Task: estimate the DFT (r2SCAN) result for Nb6AlAs (Pm-3) (remark: the magnetic order is undecided).
Answer: net magnetic moment μ 0.07 μB per atom

Task: estimate the r2SCAN+rVV10 result for Os2O2Br5 (Cmmm).
Answer: net magnetic moment μ 0.00 μB per atom

Task: estimate the r2SCAN+rVV10 result for HgBr2 (Pa-3).
Answer: net magnetic moment μ 0.00 μB per atom

Task: estimate the DFT (r2SCAN) result for Sr2ZrO4 (Pbca).
Answer: net magnetic moment μ 0.00 μB per atom

Q: What does HSEsol give for SrTa2Si4O14 (Amm2)?
A: The net magnetic moment μ is 0.00 μB per atom.

Q: What does r2SCAN+U give for CuPtO3 (C2/m)?
A: The net magnetic moment μ is 0.00 μB per atom.

Task: estimate the r2SCAN+U result for PtVO4 (Cmmm).
Answer: net magnetic moment μ 0.00 μB per atom

Q: What does DFT (PBEsol) give for HoCoSi (Pnma) (remark: 4f moments left out)?
A: The net magnetic moment μ is 0.00 μB per atom.

Task: estimate the DFT (r2SCAN) result for Fr2CsH3 (Cmcm).
Answer: net magnetic moment μ 0.00 μB per atom

Q: What does DFT (r2SCAN) give for Pb2GaSbSe5 (Pnma)?
A: The net magnetic moment μ is 0.00 μB per atom.

Q: What does r2SCAN+U+rVV10 give for K5MnZrNbO5F6 (P4)?
A: The net magnetic moment μ is 0.00 μB per atom.

Q: What does DFT (PBEsol) give for Ti2InN (P63/mmc)?
A: The net magnetic moment μ is 0.00 μB per atom.

Task: estimate the DFT (r2SCAN) result for BaNiH3 (Pm-3m).
Answer: net magnetic moment μ 0.00 μB per atom

Q: What does DFT (r2SCAN) give for MnCoIr4Al2 (P4/mmm)?
A: The net magnetic moment μ is 0.00 μB per atom.

Q: What does r2SCAN+D4 give for AsP (R3m)?
A: The net magnetic moment μ is 0.00 μB per atom.

Task: estimate the r2SCAN+rVV10 result for Hg6CdAs4Br6 (Pa-3).
Answer: net magnetic moment μ 0.00 μB per atom

Q: What does r2SCAN+rVV10 give for GaGe2SbTe6 (P312)?
A: The net magnetic moment μ is 0.00 μB per atom.

Task: estimate the rev-vdW-DF2 result for Li2MgB3 (P63/mmc).
Answer: net magnetic moment μ 0.00 μB per atom

Task: estimate the HSE06+D3 result for HfSnSe4 (P2/m).
Answer: net magnetic moment μ 0.00 μB per atom

Q: What does DFT (r2SCAN) give for Al3CrZr24N32 (Pm-3m) (remark: the magnetic order is undecided)?
A: The net magnetic moment μ is 0.05 μB per atom.

Q: What does DFT (r2SCAN) give for BaPbHf2(BO3)4 (R32)?
A: The net magnetic moment μ is 0.00 μB per atom.

Q: What does r2SCAN+D4 give for SiB2C4SOClF27 (P1)?
A: The net magnetic moment μ is 0.00 μB per atom.

Q: What does DFT (r2SCAN) give for RuBe2 (P-62m)?
A: The net magnetic moment μ is 0.00 μB per atom.

Q: What does DFT (r2SCAN) give for SnAs2 (Pnnm)?
A: The net magnetic moment μ is 0.00 μB per atom.